crystal	case	method	remark	result
interstitial hydrogen in amorphous indium zinc oxide (In:Zn = 1:3)	153-atom supercell, sample 4	DFT-r2SCAN	a learned potential made the glass; not checked against measurements; the RPA puts such levels lower in energy; the trap may ionise in a larger cell	transition level below conduction band (+1/-1, between each charge's most stable site) -1.13 eV
O-site F dopant in a-InGaZnO4 (3 K/ps quench)	O site with Ga–O = 1.82 Å, Zn–O = 1.91 Å and In–O = 2.07 Å before defect formation	DFT-HSE06	a learned potential made the glass; not checked against measurements; one site in one model; the ion has left its site, so it's more like an interstitial near a neutral vacancy; includes a lasting rearrangement of the glass	transition level below conduction band (+1/-1) -0.45 eV